First-principles data

[DFT (r2SCAN)] N at the Σ5 (210)[001] symmetric tilt grain boundary in fcc Ir, one solute atom per 0.83 nm² (remark: not checked against measurements; the fracture surfaces are metastable): solute segregation energy at the fracture surface, lowest-energy site of both surfaces, relative to an interstitial site in bulk Ir (negative means attraction to the surface) = -3.41 eV
[DFT (r2SCAN)] C at the coincidence interface of Ir(111) with N-terminated TiN(111), one solute atom per 1.02 nm², matched at 16:13 surface cells, rotated by 13.9°, TiN strained by 0.8% and 0.8% (remark: not checked against measurements; an idealized interface, with no sites tried inside the TiN): free-surface segregation energy from an interstitial site in bulk Ir (negative if bound), solute on the Ir fracture surface = -2.68 eV